DFT results

crystal  space group  case  functional  remark  result
tungsten disilicide (WSi2)  I4/mmm, tetragonal  C11b structure, in tension along [110], other stresses relaxed  RPBE  past the first instability in r2SCAN  true tensile stress (at 12.5% tensile strain) 33.3 GPa; true tensile stress (at 15% tensile strain) 36.0 GPa; true tensile stress (at 17.5% tensile strain) 37.8 GPa; true tensile stress (at 20% tensile strain) 38.9 GPa; true tensile stress (at 22.5% tensile strain) 39.2 GPa; true tensile stress (at 25% tensile strain) 39.0 GPa
iridium (Ir)  Fm-3m, cubic  in uniaxial strain normal to (111), lateral lattice held  r2SCAN  past the first instability in r2SCAN  true tensile stress (at 9% tensile strain) 44.0 GPa; true tensile stress (at 12% tensile strain) 50.3 GPa; true tensile stress (at 15% tensile strain) 53.2 GPa; true tensile stress (at 18% tensile strain) 53.7 GPa; true tensile stress (at 21% tensile strain) 52.9 GPa; true tensile stress (at 24% tensile strain) 51.1 GPa
Ta  Im-3m  in uniaxial strain normal to (111), lateral lattice held  PBEsol  -  true tensile stress (at 18% tensile strain) 28.8 GPa; true tensile stress (at 21% tensile strain) 31.0 GPa; true tensile stress (at 24% tensile strain) 32.9 GPa
W  Im-3m  under a constant hydrostatic pressure of 4 GPa, in tension along [111], other stresses relaxed, stress and strain counted from the hydrostatic state  r2SCAN  -  true tensile stress (at 1% tensile strain) 4.08 GPa; true tensile stress (at 2.5% tensile strain) 9.39 GPa; true tensile stress (at 5% tensile strain) 16.6 GPa; true tensile stress (at 7.5% tensile strain) 22.9 GPa; true tensile stress (at 10% tensile strain) 27.1 GPa; true tensile stress (at 12.5% tensile strain) 31.4 GPa